Computed values

1. Co3Rh (space group P63/mmc): r²SCAN maximum local moment m_max 2.03 μ_B, saturation magnetisation μ_0M_s 1.61 T, unsigned degree of spin polarisation at EF 63 %, ferromagnetic stabilization energy relative to the lowest competing magnetic order 75 meV per magnetic atom
2. cubic Ba₂CrNpO₆ (space group Fm3̄m): r²SCAN+U maximum local moment m_max 2.45 μ_B, saturation magnetisation μ_0M_s 0.08 T, ferromagnetic stabilization energy relative to the lowest competing magnetic order -25.7 meV per magnetic atom